Calculated properties

## GaMgPd2 [P4/mmm, no. 123], Li at the Ga position (Li(Ga)), sublattice concentration 1/8
HSE06 results
remark: doubtful: it relaxed to a cell whose proportions differ from the given one's by over 8%
substitution energy E_sub: 0.19 eV